PET-OMat-S (machine-learned potential) predicts that hexagonal copper rhodium arsenide CuRhAs (P-62m) has a formation energy of -0.16 eV/atom.
DFT (PBEsol) predicts that hexagonal tin carbide (P63mc) has an electron effective mass of 0.09 m_e.